- O vacancy capturing one H in amorphous In-Si-O (In:Si = 5:1), mean over sites: HISS + transition-state theory with r²SCAN prefactors (remark: a learned potential made the glass; not checked against measurements; in r2SCAN it would probably ionise first at some sites) log10 hopping rate [s⁻¹], metal-bound H to OH, lowest-Ea hop, charge state +1, 100 °C -4.8, log10 hopping rate [s⁻¹], metal-bound H to OH, lowest-Ea hop, charge state +1, 250 °C 0.3, log10 hopping rate [s⁻¹], metal-bound H to OH, lowest-Ea hop, charge state +1, 400 °C 3.2
- bare Si(100), with buckled dimers (p(2×2)), O atom (in O4Ru; bonded to Ru, and to Si of the surface; O-Ru 2.04 Å, O-surface Si 1.60 Å; one of 2 alike) of reacted RuO4 (inserted into a surface Si-Si bond), coverage 0.85 per nm²: PBEsol ΔSCF on r²SCAN+rVV10 geometries (remark: not checked against measurements; other products may be lower) chemical shift ΔEb of the oxygen 1s binding energy relative to oxygen bonded to ruthenium in RuO₄ vapour -4.64 eV
- Mn-doped Σ13 (510)[001] symmetric tilt grain boundary of bcc Mo, substituting for Mo, 1.32 solute atoms per nm²: r2SCAN (remark: the functionals differ on the solute's moment) Mn solute magnetic moment 2.87 μ_B
- gas-phase formation of SiH₂F₂ and HCl from SiH₂ClF and HF by protonolysis: transition-state theory with Eckart tunneling on ωB97M-V//ωB97X-D3(BJ) (remark: this method missed its lab check on rates) log₁₀ of the rate coefficient in cm³ molecule⁻¹ s⁻¹ at 100 °C in the high-pressure limit -25.8, log₁₀ of the rate coefficient in cm³ molecule⁻¹ s⁻¹ at 200 °C in the high-pressure limit -23.1, log₁₀ of the rate coefficient in cm³ molecule⁻¹ s⁻¹ at 300 °C in the high-pressure limit -21.3, log₁₀ of the rate coefficient in cm³ molecule⁻¹ s⁻¹ at 400 °C in the high-pressure limit -20.0
- bare (101̄0) face of GaN, C atom (bonded to 3 H and Pt; C-Pt 2.04 Å; one of 2 alike) of intact adsorbed Pt(MeCp)Me3, coverage 1.01 per nm²: r²SCAN ΔSCF on r²SCAN+rVV10 geometries (remark: its lab check passed, but had no case like this; partly dissociated, with a bond stretched by over 18%; at best metastable, as a reacted form is lower) C 1s BE (vs. E_vac of the adsorbate-free surface, one-point calibration to experiment) 288.96 eV
- BiSbTe3 (P2/m), Ir on Bi's site, an ordered alloy: DD-RSH-CAM (remark: this method missed its lab check) only stable charge state 0.00 e
- reaction SiH₃CH₃* → SiH₂CH₃* + H* on Si-terminated IrSi(011) (axes b < a < c) precovered with 7.6 Si per nm², 1.57 nm² cell: harmonic transition-state theory on RPBE//rev-vdW-DF2 (remark: the reactant is unbound in this method, so this means little) lg(k_fwd/s⁻¹) at 200 °C 8.2, lg(k_fwd/s⁻¹) at 300 °C 8.7, lg(k_fwd/s⁻¹) at 400 °C 9.1
- cubic Y₂O₃ (Ia3̄, #206), vanadium incorporated on the Y sublattice, charge +2, on the Y site with 6 O at 2.25 to 2.33 Å, atom: Y with 6 O at 2.21 to 2.54 Å, 4.0 Å from the defect: r²SCAN ΔSCF (remark: such values missed their lab check, which had only other elements) ΔEB(Y 3d) relative to the same site in the perfect lattice 0.72 eV, Y 3d core-level binding energy shift relative to the average over Y sites in the perfect crystal 0.70 eV, initial-state Y 3d binding-energy shift with respect to the corresponding site in the pristine crystal 0.76 eV, ΔEB(Y 3d) due to final-state effects (vs. the same site in the pristine host) -0.04 eV
- Zr in place of one Co atom 2.1 Å below the Al/Co-terminated CoAl(110) surface: r²SCAN+rVV10 on rescaled rev-vdW-DF2 geometries (remark: the same calculation in rev-vdW-DF2 missed its lab check on pure metals; the slab may have a lower magnetic state) formation energy of substitutional Zr on the Co site, referenced to solid Zr and ferromagnetic solid Co 1.34 eV, segregation energy ΔE_seg referenced to a like site 4.1 Å beneath the surface (negative values favour this site) -1.83 eV
- supported Mo_5 cluster on NH₂- and NH-covered β-Si₃N₄(101̄0) (4.5 and 4.5 per nm², respectively), unreacted with the surface: PBEsol (remark: the same calculation in r2SCAN+rVV10 missed its lab check; the flat form isn't level) relative energy of the upright or heaped isomer with respect to the flat-lying isomer -1.82 eV
- monoclinic ZrO2 (P21/c), Se on O's site, charge -1, spin 1/2, on the O site with 3 Zr at a mean 2.09 Å, about C1 symmetry, nucleus: O with 4 Zr at 2.14 to 2.28 Å, 2.14 Å from the atom with the most spin: HSE06 smallest-magnitude principal value of the ¹⁷O hyperfine tensor 6.44 MHz, intermediate-magnitude principal value of the ¹⁷O hyperfine tensor 9.32 MHz, largest-magnitude principal value of the ¹⁷O hyperfine tensor -10.4 MHz, core correction A1c to the ¹⁷O Fermi-contact hyperfine coupling 2.59 MHz
- GeS₂ in the amorphous state, one CO molecule, at one cell's bottleneck, centred 2.85 Å from the nearest atom of the undisturbed glass, closest contact C to S 3.21 Å: r²SCAN+rVV10 (remark: a learned potential made the glass; the barrier is only a lower bound for its path) jump distance 2.4 Å, max net atomic shift over the hop (glass atoms only) 0.3 Å, diffusion barrier of that individual hop from its less stable site, with coarser settings 0.84 eV, energy barrier for that single jump from its lower-energy side at coarser settings 0.92 eV
- [Zr(C₄H₃O₆)(OH)₂(H₂O)₂]- in aqueous media, distorted pentagonal bipyramidal, singlet, ligand bound by 1 alcohol O, 1 alcohol OH and 1 carboxyl O, protonated at coordinated alcohol O; ligand, in any protonation state: L-tartrate: B3LYP-D4/C-PCM with no outer waters largest harmonic wavenumber 3836 1/cm
- a-GaZnO (Ga:Zn = 5:1), O atom (bonded to 1 Ga and 2 Zn at 1.80 to 1.95 Å), defect-free, quenched sample 5: HSE06 on r²SCAN geometries (remark: such values missed their lab check; a learned potential made the glass) C_Q(¹⁷O) 5.51 MHz
- Pt/Mg(0001) (single adatom): PBEsol (remark: the same calculation in r2SCAN+rVV10 missed its lab check on barriers; the adatom is metastable, as it's lower once it enters or rearranges the surface) lowest hopping diffusion barrier 0.221 eV, energy barrier for the exchange mechanism with a surface atom 0.175 eV
- diffusion of the interstitial H along the coincidence interface of Si-terminated NiSi2(111) with Si-terminated 3C-SiC(111), matched at 9:13 surface cells, rotated by 13.9°, SiC strained by 2.9% and 2.9%: r2SCAN (remark: this method missed its lab check; an idealized interface; some host atoms leave their sites in the lowest form) segregation energy referenced to the identical defect in bulk NiSi₂ (negative values favor segregation) -1.35 eV
- O vacancy capturing one H in amorphous In-Zn-O (In:Zn = 5:1), mean over sites: r2SCAN (remark: a learned potential made the glass; not checked against measurements; leaves out levels buried in the valence band, so may be too shallow; some of its traps are shallow in r2SCAN, and may ionise in a larger cell) occupied defect Kohn–Sham eigenvalue relative to the CBM, charge -1 -0.03 eV
- Zn₂SiO₄ in the amorphous state, reaction Si-O + CH3OH → Si-OCH3 + H-O of one molecule with one Si-O bond, at one 1.66 Å bond picked as typical, with the attacked Si bonded to 4 O, and the leaving O to 2 Si and 1 Zn at angles of 120° and 121° to the bond: r²SCAN on r²SCAN+rVV10 geometries (remark: the same calculation in r2SCAN+rVV10 missed its lab check on reaction energies; a learned potential made the glass; other bonds change too; the search is unsure in glasses with a metal; includes a lasting rearrangement of the glass) ΔE_rxn (vs. free molecule + empty glass, negative = favourable) 2.77 eV
- polar orthorhombic HfO₂ (Pca2₁, #29), Ti_Hf-Si_Hf, charge +1, spin 1/2, about C1 symmetry, nucleus: Ti with 6 O at 1.84 to 2.24 Å, part of the defect, 5.13 Å from the atom with the most spin: PBEsol on HSE06 geometries (remark: a lower, rearranged state exists; the electron may be partly the host's own) atomic spin population (Voronoi partitioning) 0.000 electrons
- niobium boride (Nb₃B₄) (Immm, #71): r²SCAN with spin–orbit coupling + Boltzmann transport (remark: the same calculation in r2SCAN missed its lab check) phonon-limited electrical resistivity along a at 673 K 22.7 uOhm cm, phonon-limited electrical resistivity along b at 673 K 29.6 uOhm cm, electron-phonon resistivity at 673 K along [001] 32.3 uOhm cm, direction-averaged phonon-limited resistivity at 673 K 27.6 uOhm cm
- (101̄4) surface of NiCl₂ with one extra NiCl₂ unit, reaction Ni(C2H5)2* → Ni(C2H5)2(g) at the added Ni atom (originally bonded to 4 Cl), 1.44 nm² cell: HSE06-D3(BJ)//r²SCAN+rVV10 (remark: not checked against measurements) energy required for desorption of the etch product 1.27 eV
- beta-Ga2O3 (C2/m), S on O's site, on the O site with 3 Ga neighbours at a mean 1.91 Å, net spin 1 μB at charge +3 and 0 μB at charge +2: HSE06 (remark: one charge is never the lowest (negative U)) mass-weighted lattice relaxation ΔQ between the +3 and +2 charge states 2.97 amu^½ Å, maximum ionic displacement between the +3 and +2 charge states 0.18 Å
- unsupported 6-cation-layer Hf₀.₅Zr₀.₅O₂ (101) slab cleaved from the tetragonal P42/nmc phase, indexed on a 3.6 × 3.6 × 5.2 Å cell, Hf and Zr in alternate planes, bare, doped with 2 Ga for Hf and 1 O vacancy per 45 Å² cell, dopants in the second cation layer: PBEsol on r²SCAN+rVV10 geometries (remark: not checked against measurements; the doped film is only metastable) solution energy per Ga, taking up β-Ga₂O₃ and giving off monoclinic HfO₂ 0.454 eV per Ga, ΔE_vac(doped) − ΔE_vac(undoped) with ΔE_vac taken as dopant-side face minus far face -0.74 eV
- reaction Ru(cymene)(chd)* → Ru(cyclo[CH2CHCHCHCHCH])(cymene)* + H* on Ru(10-15) precovered with 11.8 H per nm², 1.69 nm² cell, chd: 1,3-cyclohexadiene, cymene: p-cymene: RPBE//rev-vdW-DF2 (remark: no saddle, as the path falls straight to the products) barrier along the proposed path, relative to the gas-phase reactant 0.66 eV